First-principles data

[HISS] ordered Hf₀.₅Zr₀.₅O₂ in Pc, C_O center, 2Hf+2Zr-coordinated O site (mean 2.19 Å), net spin polarization 1 μB in the +5 charge state and 0 μB in the +4 charge state (remark: it has rearranged away from the named sites; one charge is never the lowest (negative U); an unsure charge correction; a lower structure may be missing; such values missed their lab check): emission width at 0 K (electron capture at charge +5) = 0.68 eV
[LAK on r2SCAN geometries] amorphous In-Zn oxide (In:Zn = 2:1), O atom (bonded to 3 In and 1 Zn; 3.80 Å from the defect) at an O vacancy (charge 0; the missing O was bonded to 1 In and 3 Zn; nearest metals Zn at 1.9 Å, In at 2.2 Å, Zn at 2.3 Å, Zn at 2.3 Å and In at 3.3 Å) (remark: such values missed their lab check; a learned potential made the glass; includes a lasting rearrangement of the glass): quadrupole coupling C_Q of ¹⁷O = -2.00 MHz
[r2SCAN with half a core hole] amorphous In-Ga-Zn-O (In:Ga:Zn = 4:1:1), O atom (of a hydroxyl; neighbours In at 2.11 Å (which has 6 O), In at 2.29 Å (6 O), In at 2.38 Å (6 O); H at 0.980 Å; 0.98 Å from the defect) at interstitial H (charge +1; as a hydroxyl; nearest metals In at 2.4 Å, In at 2.6 Å, In at 2.7 Å, Ga at 2.8 Å and Ga at 2.8 Å), 1 eV smearing, energy calibration from the experimental ZnO peak position (remark: such values missed their lab check; a learned potential made the glass; includes a lasting rearrangement of the glass): onset of the O K-edge absorption (where the cross-section reaches 0.25 Mb) = 533.20 eV, centroid of the O K-edge absorption (over 528 to 548 eV) = 540.09 eV, peak energy of the O K-edge absorption (1st of 2 peaks) = 534.8 eV, peak energy of the O K-edge absorption (2nd of 2 peaks) = 540.8 eV
[B3LYP-D4/C-PCM with no outer waters] VO(C₃H₃O₄)(C₃H₄O₄)(OH)⁺ (aq), distorted octahedral, singlet, ligand bound by 4 carboxyl O, protonated at carboxyl O ×3; ligand, in any protonation state: malonate: highest harmonic wavenumber = 3704 cm-1
[r2SCAN with semicore states] amorphous Ga-Zn-O with Ga:Zn = 1:1, O atom (bonded to 2 Ga and 2 Zn at 1.88 to 2.32 Å), pristine, quenched model 5 (remark: such values missed their lab check; a learned potential made the glass; the sign means little, as η is near 1): quadrupole coupling C_Q of ¹⁷O = 2.59 MHz
[HSE06 ΔSCF on r2SCAN geometries] monoclinic ZrO2 in P21/c, Ca on Zr's site next to Si on Zr's site, charge -2, atom: O with 1 Si at 1.62 Å, 1 Zr at 2.02 Å and 1 Ca at 2.32 Å, 1.6 Å from the defect (remark: such values missed their lab check): core-level O 1s binding-energy shift (relative to the same site in the perfect crystal) = 0.27 eV, core-level O 1s binding-energy shift (relative to the mean over O's sites in the perfect crystal) = 0.02 eV
[LDA on r2SCAN+rVV10 geometries] m-HfO₂ (001) slab in vacuum (P21/c, 6 cation layers), 2×1 in-plane supercell, bare slab, 1 La replacing Hf plus 1 F replacing O in a 53 Å² cell, dopants one cation layer below the surface (remark: not checked against measurements; includes a lasting rearrangement of the host): solution energy (taking up hexagonal La2O3 and HF and giving off monoclinic HfO2 and H2O) = -0.541 eV per La, change on doping in the vacuum-level step (face near the dopants minus far face) = 0.19 eV
[r2SCAN+rVV10] perovskite BaTiO3 with 2 Na for Ba and 2 Nb for Ti in 8 formula units, one quasi-random cell, stress-free, space group Cm, pseudocubic axes a ≤ b ≤ c (remark: not checked against measurements; includes local shifts around the defects): mean polar displacement of Ti along a = 0.067 Å, mean polar displacement of Ti along b = 0.067 Å, mean polar displacement of Ti along c = 0.165 Å
[harmonic transition-state theory on optB88-vdW//rev-vdW-DF2] decomposition of chemisorbed or physisorbed CH₃CH to surface-bound CH₃C and H on Hf/N-terminated HfN(100) (remark: the same calculation in rev-vdW-DF2 missed its lab check on barriers): log10 of the forward rate constant in s⁻¹ (200 °C) = -1.8, log10 of the forward rate constant in s⁻¹ (300 °C) = 0.7, log10 of the forward rate constant in s⁻¹ (400 °C) = 2.5, log10 of the backward rate constant in s⁻¹ (300 °C, per site at unit coverages) = 4.9
[HSE06-D3(BJ)//r2SCAN+rVV10 with a ωB97M-V cluster correction] a-SiO₂ (1.4 free OH nm⁻²), etch step (*O)2SiF2 + HF(g) + NH3(g) → (*O)SiF3 + *OH + NH3(g) (HF breaking the Si-O back bond, with NH3 as the proton's relay; once the site has reacted with 1 HF), Si site with initial bond lengths Si-F 1.58, 1.58 Å and Si-O 1.59, 1.60 Å, breaking the 1.60 Å bond, 1.45 nm² cell (remark: r2SCAN+rVV10 missed its lab check on barriers; a better way to the gas may need less; a higher saddle may lie on the way; no saddle was found; one patch of a glass that a learned potential made; one site of one small amorphous model; the surface is metastable, as it has a lower form): activation barrier (from the start of the path) = 1.02 eV
[ωB97M-V//ωB97X-D3(BJ)] bimolecular gas-phase abstraction step Br + AlH(CH₃)₂ → AlH(CH₂)(CH₃) + HBr: reaction enthalpy at 298 K = 52.3 kJ/mol, Gibbs energy of reaction at 100 °C and 1 bar = 44.3 kJ/mol, Gibbs energy of reaction at 200 °C and 1 bar = 41.5 kJ/mol, Gibbs energy of reaction at 300 °C and 1 bar = 38.6 kJ/mol, Gibbs energy of reaction at 400 °C and 1 bar = 35.5 kJ/mol
[r2SCAN with semicore states] amorphous In-Ga-O with In:Ga = 1:1, Ga atom (bonded to 4 O at 1.85 to 1.90 Å) (the higher in coupling of 2 such), pristine, quenched model 7 (remark: such values missed their lab check; a learned potential made the glass): quadrupole coupling C_Q of ⁷¹Ga = 16.9 MHz
[HSE06] rutile SnO₂ in P4₂/mnm, Fe_Sn center, most stable configuration of each charge state (remark: the supercell may bias an open shell's anisotropy; not checked against measurements): lowest principal value of the elastic dipole (positive if it expands the crystal) (charge +1, Fermi level at the valence band top) = -15.8 eV, middle principal value of the elastic dipole (positive if it expands the crystal) (charge +1, Fermi level at the valence band top) = -14.4 eV, highest principal value of the elastic dipole (positive if it expands the crystal) (charge +1, Fermi level at the valence band top) = -9.0 eV
[rev-vdW-DF2] bare MgO(100), ordered monolayer of the sulfonic acid C12H26O3S (R-SO3H → RSO3* + H*, R = dodecyl, H* on a surface anion), 4.55 molecules per nm², 2 per cell: number of gauche bonds in the tails = 0 per cell, mean number of bonds to the surface = 2 per molecule, mean bond length from the molecule's O to the surface's Mg = 2.05 Å
[transition-state theory on r2SCAN+rVV10] amorphous Si₃N₄ slab bearing 4.3 NH₂ and 4.3 NH per square nanometer of surface, etch step (*N)SiF3 + H2O(g) → *NH + SiF3(OH)(g) (H2O breaking the last Si-N back bond; once the site has reacted with 2 HF), scission of the 1.67 Å bond at the Si with starting bonds Si-F 1.58, 1.58, 1.58 Å and Si-N 1.67 Å, in-plane cell area 1.16 nm² (remark: this method missed its lab check on barriers; a lower path may exist; its edge-sharing tetrahedra may be unusually reactive; one patch of a glass that a learned potential made; one site of one small amorphous model; the surface is metastable, as it has a lower form): log10 of the rate of crossing the barrier in s⁻¹ (from the gas at 1 Torr, per free site, 25 °C) = -11.8, log10 of the rate of crossing the barrier in s⁻¹ (from the gas at 1 Torr, per free site, 250 °C) = -6.0, log10 of the rate of crossing the barrier in s⁻¹ (from the gas at 1 Torr, per free site, 600 °C) = -2.8, log10 of the rate constant of crossing the barrier in s⁻¹ (from the adsorbed state, 25 °C) = -9.5, log10 of the rate constant of crossing the barrier in s⁻¹ (from the adsorbed state, 250 °C) = -0.5, log10 of the rate constant of crossing the barrier in s⁻¹ (from the adsorbed state, 600 °C) = 4.3
[DD-PBE0 + transition-state theory with r2SCAN prefactors] missing oxygen atom in amorphous In-Ga-Zn oxide with In, Ga and Zn in the atomic ratio 1:2:1, 171-atom cell, configuration 3 (remark: a learned potential made the glass; not checked against measurements; corrected for the glass's own relaxation): log10 of the defect's diffusivity in cm²/s (at 100 °C, Fermi level at the conduction band minimum, with trapping at charge 0) = -33.2